We ran rev-vdW-DF2//r2SCAN+rVV10 on the reaction O-SiH(NMe2)2* + O3 → O-Si(NMe2)2(OOOH)* (oxidant's insertion; following O-H* + SiH(NMe2)3 → O-SiH(NMe2)2* + HNMe2; the grafted Si is bonded to one O of the surface) on α-cristobalite SiO₂(101) surface with a single-silanol density of 4.9 nm⁻² (1.63 nm² surface cell) (remark: not checked against measurements) and found that its reactant adsorption energy (negative if bound) is -0.61 eV, its reaction energy with the separated reactants as the zero of energy, to the product is -3.39 eV and its reaction energy at the most stable site found, from separated reactants to product is -3.43 eV.

When an O atom (bonded to H and C, and to Ga of the surface; donating an H bond to O) of intact adsorbed MeOH on amorphous InGaZnO₄ with 6.9 OH groups/nm² (adsorbed at a surface density of 0.86 × 10¹⁴ per cm²) is calculated with PBEsol ΔSCF on r2SCAN+rVV10 geometries (remark: not checked against measurements; one small patch, and a learned potential made the glass; the surface is metastable, as it has a lower form; at best metastable, as a reacted form is lower), the O 1s core-electron binding energy shift (ΔCEBE) relative to O bonded to H and C in an isolated methanol molecule is -1.01 eV.

When the reaction APTES → Si(OEt)2(C3H8N)* + OEt* (APTES = (3-aminopropyl)triethoxysilane) on clean (0001) surface of ruthenium (1.01 nm² supercell) is calculated with rev-vdW-DF2//r2SCAN+rVV10 (remark: not checked against measurements), the reaction energy to the adsorbed products, relative to the separated reactants is -2.53 eV.

We ran CCSD(T)//ωB97X-D3(BJ) on the gas-phase dissociative ionization e⁻ + SnH2(CO) → SnH(CO) + H⁺ + 2 e⁻ (remark: not checked against measurements) and found that its Eth (thermochemical, 0 K) is 16.19 eV.